Simulation summary

According to EAM (force field), intermetallic Ti₃Cu₄ [I4/mmm, #139] (+1% uniaxial strain along [001]) (remark: doubtful: it relaxed to a cell whose proportions differ from the given one's by over 8%; without LO-TO splitting) has a highest phonon wavenumber at q = 0 (without LO–TO splitting) of 275 cm-1.

According to PET-OMat-S (machine-learned potential), sodium iridium sulfide (NaIrS₂) [R3m, #160] (remark: without LO-TO splitting) has a highest phonon wavenumber at q = 0 (without LO–TO splitting) of 390 cm-1.